DFT results

According to rVV10, a neutral vacancy on the Se sublattice (site 7 of 7) in Hf$_{3}$Ta$_{2}$S$_{3}$Se$_{7}$ (P3m1, trigonal) (supercell of 45 atoms) has a mean density of states in a window of roughly ±0.4 eV centred on E$_{F}$ of 0.460 states/eV per atom. According to mBEEF, calcium gallium germanide (Ca$_{5}$GaGe$_{2}$) (I4/mcm, tetragonal) (remark: doubtful: the average over energy may be far from the value at the Fermi level itself, and can even change the other way) has a mean density of states in a window of roughly ±0.4 eV centred on E$_{F}$ of 0.580 states/eV per atom. At the rVV10 level, a neutral vacancy on the Te sublattice (6-fold site) in GeBiTe$_{3}$ (P$\bar{1}$, triclinic) (supercell of 30 atoms) shows a mean density of states in a window of roughly ±0.4 eV centred on E$_{F}$ of 0.501 states/eV per atom. According to MS-PBEl, zirconium molybdenum silicide (Zr$_{2}$MoSi$_{2}$) (P4/mbm, tetragonal) has a mean density of states in a window of roughly ±0.4 eV centred on E$_{F}$ of 0.383 states/eV per atom.